First-principles data

With optB88-vdW, we obtain for neutral Mg on the Ru site (MgRu) in cubic Mg2RuH6 (Fm-3m, #225) (72-atom simulation cell, with respect to the elemental phases) (remark: doubtful: it includes the strain energy of another functional's geometry) a defect formation enthalpy ΔHf of 2.9 eV.
With DFT-HSE06, we obtain for the neutral Cu vacancy (VCu) in tetragonal LaCuZnGa2 (I-4m2, #119) (25-atom simulation cell, with respect to the elemental phases) (remark: doubtful: it includes the strain energy of another functional's geometry) a defect formation enthalpy ΔHf of 1.2 eV.
Calculations on a neutral Pb vacancy in Pb2CdS3 (P-3m1) (24-atom cell, from the pure elements) with DFT-PBEsol yield a defect formation enthalpy ΔHf of 2.3 eV.
With DFT-HSE06, we obtain for neutral P on the Sc site (PSc) (15-fold site) in hexagonal Sc2Ni12P7 (P-6, #174) (42-atom simulation cell, with respect to the elemental phases) (remark: doubtful: it includes the strain energy of another functional's geometry) a defect formation enthalpy ΔHf of 5.1 eV.